Calculated properties

Formula	Symmetry	Method	Ba-5d N(E$_{F}$) per eV per Ba atom	Sc-3d N(E$_{F}$) per eV per Sc atom	Se-4p N(E$_{F}$) per eV per Se atom
Ba$_{5}$ScSe$_{6}$	C2/m	r2SCAN+rVV10	0.37	1.05	0.029